Simulation summary

With transition-state theory on optB88-vdW//r2SCAN+rVV10, we obtain for the reaction [C4H9O3P]H* + MoCl5 → [C4H9O3P]MoCl4* + HCl at a full inhibitor layer of butylphosphonic acid (bound by BuPO3H2 → PC4H10O3* + ½ H2; 5.2 per nm²) on bare cubic TaN(100), distorted (1.54 nm² cell, gas at 10 Pa) (remark: not checked against measurements; each molecule is taken to wait as the bound ion; the ideal slab's distortion is peculiar to this cell; with estimated vibrations) a base-10 logarithm of the reverse rate coefficient in s⁻¹ at 400 °C of 12.8 and a log10 of the reaction probability at 400 °C of -14.5.